Computed values

LaNi4Zn (F-43m, No. 216) by r2SCAN => magnetic moment per atom 0.1 Bohr magnetons per atom
P-doped Si (50 nm, 4×10²⁰ cm⁻³) on B-doped Si (1×10¹⁷ cm⁻³) annealed for 0.0085 s at 1250 °C by VASP (r2SCAN) with the Fermi model => dopant drive-in distance 23.5 nm, R_sheet 90.6 Ω/sq, junction slope 1.87 nm/decade, active dopant concentration at the surface 30.5 10¹⁹ cm⁻³
BaCeN2 (P63/mmc, No. 194) by r2SCAN => mean atomic volume 18 Å3/atom
Pt/Ru(0001) (ε = −1.5%, T = 300 °C, p = 100 Pa) by our DFT code (PBE) (remark: counted from water less hydrogen) => energy of oxygen in the adsorbed state 1.93 eV